DFT results

crystal, method, remark, ΔE_r (each adsorbed species calculated separately) [eV]
NH3(a) → NH2(a) + H(a) on the Ru(0001) facet, RPBE//rev-vdW-DF2, not checked against measurements, -0.01